DFT results

compound	space group	system	theory	remark	net spin on all the Al atoms [electrons]	net spin on all the O atoms [electrons]
α-Al2O3	R-3c	interstitial Al, charge 0, spin 1/2, about C3 symmetry	PBEsol on HSE06 geometries	the state is in doubt	0.64	0.36